Simulation summary

crystal & space group & system & functional & remark & formation energy [eV] \\
\hline
ZrTa$_2$C$_3$ & P2/m, no. 10 & neutral missing Ta atom (v$_\text{Ta}$) (site 3 of 3), 24-atom cell, μ$_i$ = μ$_i$(pure element) & SevenNet-l3i5 (machine-learned potential) & - & 5.40 \\
Si$_7$Ge$_6$Sn & Cm, no. 8 & neutral missing Si atom (v$_\text{Si}$) (site 7 of 7), 42-atom cell, μ$_i$ = μ$_i$(pure element) & PET-OMat-S (machine-learned potential) & - & 2.60 \\
Hf5CN4 & R-3m & neutral O interstitial, 30-atom cell, from the pure elements & r2SCAN & doubtful & -1.02 \\
Cu5NiSn2 & Pmm2 & neutral Cu vacancy (site 2 of 3), 32-atom cell, from the pure elements & PET-OMat-S (machine-learned potential) & - & 0.43 \\